First-principles data

the aqueous cleavage of the Si-N bond of Si(NH2)F2-NHSiH3 (a cluster model of silicon nitride) by H3PO4 with H3O⁺, 3 further explicit waters, etchant at 1 mol/L, its parts already together, associative path by PBE0-D3(BJ)/SMD//B3LYP-D4 (remark: this method missed its lab check) => ΔG_RC relative to isolated reactants (T = 25 °C) 11.5 kJ mol⁻¹, free-energy difference at 25 °C (first intermediate, an adduct, minus separated reactants) -33.8 kJ mol⁻¹, ΔG of TS2 vs. separated reactants (H transfer, 25 °C) -10.1 kJ mol⁻¹, free energy of intermediate 2 (an adduct) with respect to the isolated reactants at 25 °C -41.9 kJ mol⁻¹, ΔG(TS3, Si–O formation) vs. separated reactants at 25 °C -17.2 kJ mol⁻¹, Int3 adduct free energy vs. free reactants (25 °C) -71.2 kJ mol⁻¹
clean Cu(111), Sn atom (in H2Sn; bonded to 2 H, and to 3 Cu of the surface) of reacted SnH4 (split into H2Sn (on Cu) and 2 × H (on Cu)), adsorbed at a surface density of 1.14 × 10¹⁴ per cm² by PBEsol ΔSCF on r2SCAN+rVV10 geometries (remark: its lab check passed, but had no case like this; its calibration, in a metal, may not carry over; other products may be lower) => BE(Sn 3d5/2) relative to the Fermi edge with single-line experimental calibration 484.91 eV
2H-MoTe₂ (space group P63/mmc) doped with 1.6×10²¹ cm⁻³ nitrogen occupying 6.25% of the tellurium sites, layered bulk, periodic dopants (q = 0), undoped r2SCAN+rVV10 cell, w/o SOC by HSE06 on r2SCAN+rVV10 geometries (remark: not checked against measurements) => band velocity relative to the undoped band's, corrected for the dopant array's band folding, valence band, at the level one hole per dopant would reach 0.91, retained spectral weight of the unfolded valence band at the energy corresponding to one hole per dopant 58 %, N character of the VB at the one-hole-per-dopant Fermi level 0.4 %, valence-band character on the replaced host atom in the undoped crystal at the one-hole-per-dopant Fermi level 1.2 %
a-In–Ga–Zn–O with cation ratio In:Ga:Zn = 1:2:1, O atom (bonded to 2 Ga and 1 Zn; 3.33 Å from the defect) at interstitial H (charge -1; as H on metal; nearest metals In at 1.7 Å, Ga at 1.8 Å, Ga at 2.5 Å, Zn at 3.1 Å and Ga at 3.4 Å) by LAK on r2SCAN geometries (remark: such values missed their lab check; a learned potential made the glass; usually not the lowest form at this charge; includes a lasting rearrangement of the glass) => ¹⁷O NMR quadrupolar coupling parameter C_Q 5.32 MHz
amorphous Ga-Zn oxide (Ga:Zn = 1:5), Ga atom (bonded to 4 O; 3.43 Å from the defect) (the higher in coupling of 2 such) at interstitial H (charge -1; as a hydroxyl; nearest metals Ga at 2.3 Å, Zn at 2.6 Å, Zn at 2.7 Å, Ga at 2.7 Å and Ga at 3.4 Å) by HSE06 on r2SCAN geometries (remark: such values missed their lab check; a learned potential made the glass; metals trap two of the electrons, and in HSE06 such forms are almost never as stable as charge +1) => ⁷¹Ga C_Q 12.2 MHz
reaction Si3H8* → SiH3SiH2* + SiH3* on Si-terminated MnP-type RhSi(011) (axes b < a < c) precovered with 4.4 PF3 per nm², A = 1.58 nm² by optB88-vdW//rev-vdW-DF2 (remark: not checked against measurements; it may split as it lands; an adsorbed state may be short-lived) => Δ_rE for separately adsorbed species -0.24 eV
AlCl3 adsorbed on Al-terminated RuAl(100) precovered with 2.5 Me-amd per nm², 1.61 nm² cell, Me-amd: N,N'-dimethylacetamidinate by optB88-vdW//rev-vdW-DF2 (remark: the same calculation in rev-vdW-DF2 missed its lab check on clean surfaces; the layer rearranges into a higher form than its reference, and a lower one may exist) => adsorption energy ΔE_ads (exothermic negative) -2.52 eV
m-zirconium(IV) oxide, pair made of a chlorine substitutional on oxygen and a niobium substitutional on zirconium, charge -1, spin 1/2, on the O site with 3 Zr at a mean 2.09 Å, about C1 symmetry, nucleus: O with 3 Zr at 2.09 to 2.26 Å and 1 Nb at 2.18 Å, 2.18 Å from the atom with the most spin by HSE06 => isotropic ¹⁷O HFCC -1.35 MHz, anisotropic ¹⁷O hyperfine coupling constant b (A∥ = a + 2b) -3.72 MHz, electric quadrupole interaction constant eQV_zz/h of O-17 -1.62 MHz, η 0.68, site spin magnetisation (Voronoi-cell integration) 0.030 electrons, PAW-sphere p spin population of the atom 0.011 electrons
amorphous In-Ga-Zn oxide (In:Ga:Zn = 5:1:6), O atom (of a hydroxyl; neighbours In at 2.09 Å (which has 6 O), Zn at 2.12 Å (4 O), In at 2.34 Å (5 O); H at 0.975 Å; 0.98 Å from the defect) at interstitial H (charge -1; as a hydroxyl; nearest metals Zn at 2.4 Å, In at 2.4 Å, Zn at 2.4 Å, In at 2.5 Å and Zn at 2.9 Å) by HSE06 ΔSCF on r2SCAN geometries (remark: a learned potential made the glass; the structure isn't a minimum in HSE06; it may ionize in a larger cell; metals trap two of the electrons, and in HSE06 such forms are almost never as stable as charge +1; without the cell's charged background, about 0.2 eV higher per unit of positive charge) => ΔBE(O 1s) relative to the O mean in the defect-free film 1.28 eV
gas-phase ligand exchange Co(EtCp)2 + AlH3 → CoH(EtCp) + AlH2(EtCp) by ωB97M-V//ωB97X-D3(BJ) (remark: not checked against measurements) => transition-state enthalpy (298 K, quartet, step 1 of 2) relative to infinitely separated reactants -11.7 kJ mol⁻¹
a-In–Ga–Zn–O with cation ratio In:Ga:Zn = 3:2:1, O atom (bonded to 1 In and 2 Ga; 3.59 Å from the defect) at interstitial H (charge -1; as a hydroxyl; nearest metals Zn at 2.4 Å, Ga at 2.4 Å, Ga at 2.5 Å, Ga at 2.7 Å and In at 2.9 Å) by r2SCAN (remark: such values missed their lab check; a learned potential made the glass; metals trap two of the electrons, and in HSE06 such forms are almost never as stable as charge +1; includes a lasting rearrangement of the glass) => ¹⁷O NMR quadrupolar coupling parameter C_Q 5.59 MHz, quadrupole asymmetry parameter η 0.19
reaction of the HF₂⁻ anion with SiF₃–OSi(OH)F₂ (model compound for SiO₂) that cleaves the Si–O linkage in water, 3 additional explicit water molecules, 1 M etchant, associative mechanism by ωB97M-V/C-PCM//B3LYP-D4 (remark: this method missed its lab check) => Gibbs free energy barrier at 25 °C (largest rise from the reactants or any preceding minimum, including off-path minima) 28.2 kJ mol⁻¹, per-bond log10 TST rate (rate in s⁻¹) for 1 M etchant at T = 25 °C 7.9
o-hafnium(IV) oxide (space group Pca2₁), strontium substitutional on hafnium, total spin moment of 1 μB in the +1 charge state and 0 μB in the 0 charge state by HSE06 (remark: the same atoms are lower as another defect; such barriers missed their lab check, and real ones can be far lower) => electron capture barrier E_b (classical, CCD, initial charge state q = +1) 2.10 eV
tetragonal (P42/nmc) Hf₀.₅Zr₀.₅O₂ co-doped with 12.5 at.% Sc and 6.25 at.% Mo (cation basis), 0 GPa, Hf₁₃Zr₁₃Sc₄Mo₂O₆₄ quasirandom supercell, single configuration by HSE06 (remark: not checked against measurements; the tetragonal cell is distorted, and is tetragonal only on average) => computed band gap (counting any defect levels) 3.83 eV
hafnium zirconate (space group Pc), pair made of a gallium substitutional on hafnium and a silicon substitutional on hafnium, ordered alloy, ground-state structure in each charge state by r2SCAN (remark: not checked against measurements) => lowest principal value of the force dipole tensor at defect charge q = -1, Fermi level at the top of the valence band (positive when it dilates the crystal) -8.2 eV, P_2 (principal elastic dipole components ordered P_1 ≤ P_2 ≤ P_3, positive = expansive), q = -1, E_F = E_VBM 8.7 eV, maximum principal elastic dipole, charge -1, E_F − E_VBM = 0 (positive for expansion) 13.5 eV
first-order saddle point along the gas-phase silylation pathway from SiH₂I₂ + Si₂Cl₆ to SiH₂ISiCl₃ + SiCl₃I, on the S = 0 spin surface by ωB97X-D3(BJ) => length of the developing silicon–iodine bond 2.49 Å, Mayer's bond order for the nascent silicon-iodine bond 0.91
4H-carborundum, pair made of a beryllium substitutional on silicon and a phosphorus substitutional on silicon, 4H polytype, charge -1, on the Si site with 4 C at 1.88 to 1.89 Å and the Si site with 4 C at 1.89 to 1.90 Å, atom: Be with 4 C at 1.87 to 1.97 Å, part of the defect by HSE06 ΔSCF on r2SCAN geometries (remark: such values missed their lab check, which had only other elements) => ΔE_B(Be 1s) relative to Be_Si (q = -2) 0.49 eV
2H-aluminium nitride, lithium substitutional on aluminum, charge +1, spin 3/2, about C3v symmetry, nucleus: Al with 4 N at 1.87 to 1.91 Å, 3.14 Å from the atom with the most spin, mean of 3 alike by HSE06 => ²⁷Al C_Q -2.54 MHz, η 0.84, site spin magnetisation (Voronoi-cell integration) -0.001 electrons, integrated s spin density inside the atomic PAW sphere -0.001 electrons, atomic d spin population ρ_d (PAW sphere) 0.001 electrons
amorphous indium gallium oxide with an atomic In:Ga ratio of 3:1, Ga atom (bonded to 4 O at 1.85 to 1.90 Å), no defects, quench #8 by r2SCAN (remark: such values missed their lab check; a learned potential made the glass) => ⁷¹Ga C_Q 21.5 MHz, quadrupole asymmetry parameter η 0.11
second intermediate in the aqueous cleavage of the Zr-O bond of Zr(OH)3-OZr(OH)3 (a cluster model of ZrO2) by acetic acid, 3 further explicit waters, etchant at 1 mol/L, a path on which the metal first binds the new group; at this point: with the bond whole and a new group other than water on the metal by B3LYP-D4/C-PCM => internuclear distance of the scissile Zr–O bond to the leaving group 2.461 Å
substitutional Nb on the Ta site in amorphous Ir₄₅Ta₅₅, unweighted average over sites by PBEsol on r2SCAN geometries (remark: not checked against measurements; a learned potential made the glass; only 2 sites gave a value; sites were chosen for an easy hop of the host's atom) => E_b(solute–V_Ta), neighbouring pair, positive for attraction 0.06 eV, jump barrier into an adjacent tantalum vacancy 0.38 eV
elementary step Al(dmap)(CH₃)₂* → Al(CH₃)₂* + dmap* on NiAl(100) (Al termination), dmap: 1-dimethylamino-2-propoxide by optB88-vdW//rev-vdW-DF2 (remark: this method puts whole depositions too far uphill) => Δ_rE for separately adsorbed species -0.07 eV
corundum (aluminum(III) oxide), cadmium substitutional on aluminum, charge +1, spin 1, about C3 symmetry, nucleus: Al with 6 O at 1.85 to 1.98 Å, 1.88 Å from the atom with the most spin, mean of 3 alike by r2SCAN on HSE06 geometries => ²⁷Al C_Q 1.71 MHz, site spin magnetisation (Voronoi-cell integration) -0.001 electrons
(2×1)-reconstructed Ge(100) surface with one Ge–OH and one Ge–H per dimer, all Ge–OH on the same side of the row, C atom (in CH3; bonded to 3 H, and to Ge of the surface) of reacted InMe3 (split into C2H6In (on O) and CH3 (on Ge)), adsorbed at a surface density of 0.78 × 10¹⁴ per cm² by HSE06 ΔSCF on r2SCAN+rVV10 geometries (remark: not checked against measurements; other products may be lower) => E_B(C 1s) − E_B(C 1s, C bonded to 3 H and In in gas-phase InMe3) -0.50 eV
Al2O3 on GaN(0001), added O atom (bonded to 3 Ga at 1.92 to 1.93 Å; 1.2 Å into the GaN from the interface at the N face (000-1) of GaN) at an N dangling bond (backed by three Ga) with O in place of the N (charge 0; 1.2 Å into the GaN from the interface at the N face (000-1) of GaN) in a stack by HSE06 ΔSCF (remark: atoms' shifts narrowly missed their lab check; one small model of the interface; the glass has partly ordered; includes this model's interface dipole) => O 1s core-electron binding energy shift (ΔCEBE), zeroed at the interior average of the amorphous Al₂O₃ film without the defect -0.27 eV
Si(100)(2×1) with two F atoms per dimer (one on each Si), etch step (*Si)SnF3 → *SiF + SnF2(g) (SnF2 leaving; once the site has reacted with 2 F2; Sn in place of the reacting Si atom), in-plane cell area of 1.18 nm² by HSE06-D3(BJ)//r2SCAN+rVV10 (remark: its k-points omit Γ, so the gap may be too wide; may include the relief of strain in an etched pit) => computed thin-slab band gap including surface states after the reaction step and removal of any gaseous product 2.03 eV, highest occupied energy level of the slab relative to vacuum after the reaction step and removal of any gaseous product -7.21 eV, lowest unoccupied energy level of the slab relative to vacuum after the reaction step and removal of any gaseous product -5.18 eV
gaseous GaH2(NMe3), name: dihydrido(trimethylamine)gallium by binary-encounter-Bethe (BEB) theory on G0W0 levels//ωB97X-D3(BJ) (remark: not checked against measurements) => 8 eV total electron ionisation (EI) cross-section 0.427 Å², 10 eV total electron ionisation (EI) cross-section 0.929 Å², 12 eV total electron ionisation (EI) cross-section 1.76 Å², 15 eV total electron ionisation (EI) cross-section 3.19 Å², 20 eV total electron ionisation (EI) cross-section 6.51 Å², 30 eV total electron ionisation (EI) cross-section 11.2 Å²
wurtzite BeO (space group P63mc), vacancy of Be, net spin 3 μB at charge +1 and 2 μB at charge 0 by DD-r2SCAN => charge-state transition level (+1/0) referenced to the VBM 2.29 eV, charge-state transition level (+1/0) under the CBM 9.42 eV
reaction Ni(Me-amd)2(g) + 2 SiH(CH3)3(g) → Ni(s) + 2 [CH3][N]1[SiH]2[N]([CH3])[C]12[CH3](g) + 3 C2H6(g), Me-amd: N,N'-dimethylacetamidinate by r2SCAN+rVV10//rev-vdW-DF2 (remark: this method missed its lab check, putting depositions too far uphill) => ΔE_el for the reaction 1.67 eV, ΔG at 200 °C with each gas at 1 bar 0.41 eV, ΔG at 300 °C with each gas at 1 bar 0.14 eV, ΔG at 400 °C with each gas at 1 bar -0.12 eV
bare TiSi₂ (001) substrate (C54 phase), C atom (bonded to 3 H and C, and to Ti of the surface) of intact adsorbed Ta(NtBu)(NEt2)3, adsorbed at a surface density of 0.64 × 10¹⁴ per cm² by r2SCAN ΔSCF on r2SCAN+rVV10 geometries (remark: its lab check passed, but had no case like this; the thin slab distorts; the surface is metastable, as it has a lower form; partly dissociated, with a bond stretched by over 18%; at best metastable, as a reacted form is lower; a bond of the surface opens) => BE(C 1s) relative to the Fermi edge with single-line experimental calibration 285.08 eV
β-gallium sesquioxide, pair made of the hydrogen interstitial and a native oxygen interstitial, total spin moment of 0 μB in the +1 charge state and 1 μB in the 0 charge state by HSE06 (remark: a lower electronic state was found; one charge is never the lowest (negative U); from an extrapolated curve; such values missed their lab check) => E_rel (q = 0, from the q = +1 geometry) 5.48 eV
a-SiO₂ surface at a coverage of 4.1 OH/nm², band of the bend of OH bonded to Si (the higher in wavenumber of 2 such; 2 modes per cell) at the reacting site before the step O-H* + O-MoCl4* → (O)2MoCl3* + HCl (earlier: MoCl5 binds at O-H and loses Cl as HCl), simulation cell of 1.5 nm² by PBEsol (remark: not checked against measurements; one small patch, and a learned potential made the glass) => infrared band strength per cell for out-of-plane polarisation 22 km/mol